DFT results

According to r2SCAN+rVV10, Ti substituting for an inner S atom in freestanding single-layer TiS3 has a thermodynamically stable charge state with the Fermi level at mid-gap of 1 e.
According to r2SCAN+rVV10, Hf_Mo defect in a free-standing 2H-MoSe2 monolayer has a thermodynamically stable charge state with the Fermi level at mid-gap of -1 e.